{"compound": "amorphous SiO2 with 4.1 OH per nm²", "system": "etch step (*O)3SiF + H2(g) → (*O)2SiHF + *OH (H2 breaking the Si-O back bond), at the Si that starts bonded to F at 1.58, O at 1.60, O at 1.61 and O at 1.63 Å, whose 1.63 Å bond breaks, 1.45 nm² cell", "method": "RPBE//r2SCAN+rVV10", "remark": "r2SCAN+rVV10 missed its lab check on barriers; one patch of a glass that a learned potential made; one site of one small amorphous model; the reference surface relaxed to a lower form; the surface is metastable, as it has a lower form", "energy barrier from the adsorbed reactants to the transition state [eV]": 2.43, "transition state energy ETS referenced to the free reactants [eV]": 2.44, "backward activation energy Ea,b [eV]": 2.49}
{"compound": "C-type O3Y2", "system": "defect pair of a H interstitial and a native O interstitial, charge -1, atom: O with 4 Y at 2.18 to 2.31 Å and 1 O at 2.65 Å, 2.7 Å from the defect", "method": "PBEsol ΔSCF on r2SCAN geometries", "remark": "such values missed their lab check", "O 1s core-level shift relative to the perfect crystal [eV]": -0.43}
{"compound": "a-InGaZnO (In:Ga:Zn = 1:1:4)", "system": "O atom (bonded to 1 Ga and 3 Zn; 2.84 Å from the defect) at an O vacancy (charge 0; the missing O was bonded to 1 In and 3 Zn; nearest metals Zn at 1.5 Å, Zn at 1.7 Å, Zn at 1.8 Å, In at 2.3 Å and Zn at 3.3 Å)", "method": "DFT (r2SCAN)", "remark": "not checked against measurements; a learned potential made the glass; with the core hole its sign may differ", "initial-state O 1s core-level binding energy shift relative to the O average in the defect-free film [eV]": -0.19, "initial-state contribution to the O 1s binding energy shift, referenced to the same atom with no defect present [eV]": 0.19}
{"compound": "AlLi", "space_group": "Fd-3m", "system": "random substitution of aluminum by lithium, 12% of Al sites, equivalent to 6.2 per 100 total lattice sites", "method": "r2SCAN on PBEsol geometries", "density of states at the Fermi level [states/(eV atom)]": 0.17}
{"compound": "a-InGaZnO (In:Ga:Zn = 4:2:3)", "system": "O atom (bonded to 1 In, 1 Ga and 2 Zn; 2.96 Å from the defect) at an O vacancy holding one H (charge +1; as H on metal; the missing O was bonded to 3 In; nearest metals In at 2.1 Å, In at 2.2 Å, In at 2.4 Å, In at 3.1 Å and In at 3.2 Å)", "method": "DFT (r2SCAN)", "remark": "not checked against measurements; a learned potential made the glass; without the cell's charged background, about 0.2 eV higher per unit of positive charge; with the core hole its sign may differ", "initial-state O 1s core-level binding energy shift relative to the O average in the defect-free film [eV]": -0.01, "initial-state contribution to the O 1s binding energy shift, referenced to the same atom with no defect present [eV]": 0.14}
{"compound": "F atom transfer from adsorbed CF2CCHC(CF2)O to the Al-terminated θ-CuAl2(001) surface, leaving CFCCHC(CF2)O*", "method": "harmonic transition-state theory on rev-vdW-DF2", "remark": "this method missed its lab check on barriers", "log10 of the forward rate constant in s⁻¹ at 200 °C": 11.1, "log10 of the forward rate constant in s⁻¹ at 300 °C": 11.4, "log10 of the forward rate constant in s⁻¹ at 400 °C": 11.5, "log10 of the reverse rate constant in s⁻¹ at 300 °C, per site at unit coverages": -6.1}
{"compound": "C2H5(ads) on Al3Ta(110) with Al termination", "method": "RPBE//rev-vdW-DF2", "remark": "the same calculation in rev-vdW-DF2 missed its lab check", "formation energy relative to CH4(g) and H2(g) [eV]": 1.50}
{"compound": "zincblende Si0.5Ge0.5", "system": "defect pair of a H interstitial and an O interstitial, chemically ordered alloy, most stable configuration at every charge state", "method": "DD-r2SCAN", "remark": "not checked against measurements", "lowest principal value of the defect elastic dipole, q = +1, Fermi energy at the valence-band maximum (expansion positive) [eV]": 3.9, "median eigenvalue of Pij for q = +1 and EF = Ev (positive = lattice expansion) [eV]": 4.9, "P1 in the +1 charge state for EF = Ev (elastic dipole principal values ordered P1 ≥ P2 ≥ P3, positive for dilatation of the crystal) [eV]": 18.0}
{"compound": "(110) facet of ZnF2", "system": "ligand transfer F* + AlCl(CH3)2 → CH3* + AlFCl(CH3), which hands CH3 to a top Zn atom (originally bonded to 5 F), cell area 1.65 nm²", "method": "rev-vdW-DF2//r2SCAN+rVV10", "remark": "r2SCAN+rVV10 missed its lab check on barriers; a higher saddle may lie on the way", "intrinsic activation energy (relative to the adsorbed reactant) [eV]": 0.02, "apparent activation barrier relative to the separated reactants [eV]": -1.76, "reverse barrier from the adsorbed products [eV]": 0.03, "Ea,overall (largest rise from any state to a later one, incl. desorption) [eV]": 1.92}
{"compound": "a free-standing (11-20) film of 8 cation layers cut from wurtzite (P63mc) GaN", "system": "bare", "method": "r2SCAN+rVV10", "remark": "not checked against measurements", "E_surf (mean of both faces) [J/m2]": 2.19, "total energy with respect to the bulk wurtzite structure (space group P63mc) [meV per cation]": 489.2, "abs(E_vac(top face) − E_vac(bottom face)) [eV]": 0.00}
{"compound": "gas-phase electron-impact dissociative ionization OF + e⁻ → O⁺ + F + 2e⁻", "method": "B2GP-PLYP-D3(BJ)//ωB97X-D3(BJ)", "remark": "not checked against measurements", "thermochemical threshold at 0 K [eV]": 15.68}
{"compound": "Si(001)-2×1 without spectator adsorbates", "system": "band of the Si-Si stretch of Si bonded to two Si (mixed with the motion of the slab's own bonds; one mode per cell) at the reacting site after the step SiH2* → Si* + H2(g) (bridging the two atoms of one dimer (Si and Si)), simulation cell of 2.4 nm²", "method": "r2SCAN+rVV10", "remark": "not checked against measurements; this method's intensities are noisy on Si and Ge, and weak ones by twofold or more; the product may have lower forms", "surface-normal component of the infrared intensity per cell [km/mol]": 0.3}
{"compound": "a-InGaZnO (In:Ga:Zn = 2:1:2)", "system": "O atom (bonded to 2 In and 1 Ga; to 2 In, 1 Ga and 1 Zn without the defect; 2.23 Å from the defect) at an O vacancy holding two H (charge 0; as two H on metals; the missing O was bonded to 2 In, 1 Ga and 1 Zn; nearest metals Zn at 1.9 Å, In at 2.2 Å, Ga at 2.3 Å, In at 2.6 Å and Zn at 3.1 Å)", "method": "DFT (r2SCAN)", "remark": "such values missed their lab check; a learned potential made the glass; includes a lasting rearrangement of the glass", "¹⁷O C_Q [MHz]": 5.01, "EFG asymmetry parameter η": 0.21}
{"compound": "aqueous conversion of [Hf(HO2)2(OH)2(H2O)2] (pentagonal bipyramidal, singlet, ligand bound by 2 O and 1 OH, protonated at O and coordinated O) to [Hf(HO2)(O2)(OH)(H2O)2] (pentagonal bipyramidal, singlet, ligand bound by 3 O and 1 OH, protonated at coordinated O)", "system": "balanced by liquid water; ligand, in any protonation state: peroxide", "method": "ωB97M-V/SMD//B3LYP-D4 with 12 explicit outer waters and a learned potential's vibrations", "remark": "not checked against measurements; unsure by about 10 kJ/mol", "ΔG°(25 °C) [kJ/mol]": 3.0}
{"compound": "gaseous bis(acetylacetonato)palladium (Pd(acac)2)", "system": "O atom (bonded to C and Pd; one of 4 alike), isolated molecule", "method": "r2SCAN on r2SCAN+rVV10 geometries", "ground-state Bader charge of O [e]": -1.10, "Bader charge of O with the core hole (hole charge included) [e]": -0.68}
{"compound": "amorphous oxide of In and Zn in the atomic ratio 1:3", "system": "Zn atom (bonded to 4 O; to 5 O without the defect; 2.22 Å from the defect) at an O vacancy (charge 0; the missing O was bonded to 2 In and 2 Zn; nearest metals Zn at 1.6 Å, In at 2.0 Å, Zn at 2.2 Å, In at 2.6 Å and Zn at 2.7 Å)", "method": "LAK on r2SCAN geometries", "remark": "such values missed their lab check; a learned potential made the glass; it may ionize in a larger cell", "⁶⁷Zn quadrupolar coupling constant C_Q [MHz]": -13.0}
{"compound": "fluorinated α-Al2O3(0001) with 15.3×10¹⁴ F/cm²", "system": "reaction Al* + 3 F* + HNMe2(g) → Al vacancy + AlF2(NMe2)(g) + HF(g) at a top Al atom (originally bonded to 3 O and 3 F), cell area 1.37 nm²", "method": "r2SCAN+rVV10", "remark": "this method missed its lab check on which materials etch", "energy of the overall reaction per atom removed [eV]": 5.75}
{"compound": "OZn", "system": "defect pair of a Cu-for-Zn substitution and a Zn vacancy defect, charge 0, spin 3/2, about C1 symmetry, nucleus: Cu with 4 O at 1.82 to 1.94 Å, part of the defect and with the most spin", "method": "r2SCAN on HSE06 geometries", "remark": "transition-metal guests' couplings missed their lab check; another electronic state than HSE06's; sensitive to the k-mesh; much of the isotropic part may be the PAW potential's error; rough, as it's sensitive to the k-mesh; the orbital term is left out, and may be large", "⁶³Cu isotropic hyperfine constant [MHz]": -125}
{"compound": "CH3C(CH2)(CH3)N* dissociation into CH3C(CH3)N* and CH2* on Mo(321)", "method": "harmonic transition-state theory on optB88-vdW//rev-vdW-DF2", "remark": "the same calculation in rev-vdW-DF2 missed its lab check on barriers", "log10 of the forward rate constant in s⁻¹ at 200 °C": 4.4, "log10 of the forward rate constant in s⁻¹ at 300 °C": 6.0, "log10 of the forward rate constant in s⁻¹ at 400 °C": 7.2, "log10 of the reverse rate constant in s⁻¹ at 300 °C, per site at unit coverages": 6.1}
{"compound": "Al2Y", "space_group": "Fd-3m", "system": "Al on Y's site", "method": "PBEsol + dilute-defect thermodynamics", "remark": "not checked against measurements", "effective formation energy at 300 °C in the stoichiometric crystal [eV]": 1.70, "apparent activation energy of defect formation at 300 °C for a 0.2 at.% Al excess [eV]": 0.00, "apparent activation energy of defect formation at 300 °C for a 0.2 at.% Y excess [eV]": 3.42}
{"compound": "gaseous [B(SMe)3]2", "method": "PBE0-D3(BJ)", "central-atom-to-ligand B-S distance [Å]": 1.798, "IAO atomic charge at the B centre [e]": -0.22, "atoms-in-molecules (AIM) charge of the central B atom [e]": 1.71, "through-space distance between the two central atoms [Å]": 3.605}
{"compound": "otherwise clean 2×1 surface of fully strained Si0.75Ge0.25(001) on Si, in-plane strain −1.0%", "system": "reaction Cl* + H* → HCl(g) (recombinative desorption) at the two atoms of one dimer (Si-Cl and Ge-H), surface supercell of 2.36 nm²", "method": "r2SCAN+rVV10", "remark": "one random arrangement of the alloy", "change in zero-point energy on reaction to the separated products [eV]": -0.07}
{"compound": "a-Si3N4 slab terminated by NH2 (4.3 nm⁻²) and NH (4.3 nm⁻²)", "system": "MoO2Cl2 adsorbed on a full inhibitor layer of benzotriazole (bound by benzotriazole + NH2* → C6H4N3* + NH3; 3.4 per nm²), less one molecule per cell,, supercell area of 1.16 nm²", "method": "rev-vdW-DF2//r2SCAN+rVV10", "remark": "not checked against measurements; one patch of a glass that a learned potential made; the slab has a lower form", "molecular ΔE_ads (negative for binding) [eV]": -1.01}
{"compound": "gaseous TeS2", "system": "name: tellurium disulfide", "method": "ωB97M-V//ωB97X-D3(BJ)", "E(cation//rearranged cation) − E(cation//neutral) [eV]": -1.16, "ΔE for anion relaxation from the neutral equilibrium structure [eV]": -0.13}